Calculated properties

Sr2CaMgSn2 intermetallic (P2_1/m) by HSE06 -> calculated smallest direct gap 0.17 eV, density 4.06 g cm⁻³
RhAsTe (P2_13) by r2SCAN -> V/N 19.9 Å^3/atom
manganese molybdenum oxide (MnMo2O4) (R-3m), gap: HSE06, wavelength: 589, thickness: 500 by r²SCAN+U with independent particles and HSE06's gap -> spread in the absorption edge across light polarizations 0.16 eV, α at λ = 589 nm 0.00 per μm, photovoltaic efficiency limit for an absorber thickness of 500 nm 3.0 %, high-frequency dielectric constant ε_∞ in the independent-particle approximation 5.03, Abbe coefficient 15.6
lithium vanadium chloride (Li2VCl4) (Imma) by r²SCAN+rVV10 -> calculated energy band gap 2.55 eV
ZnLaNTe (P4/nmm) by r2SCAN -> formation energy per atom -0.89 eV per atom
K2PdBi2 intermetallic (Cmcm) by PBE -> density 5.62 g cm⁻³, E_hull (compound itself excluded from the hull) -36 meV atom⁻¹, cohesion energy 2.49 eV per atom
Ni2Be3 intermetallic (I4/mmm) by r2SCAN -> density 5.62 g cm⁻³, E_hull (compound itself excluded from the hull) 10 meV atom⁻¹, cohesion energy 4.53 eV per atom, N(E_F) 0.39 per eV per atom
Li3Al intermetallic (P6_3/mmc) by PBE -> V/N 17.1 Å^3/atom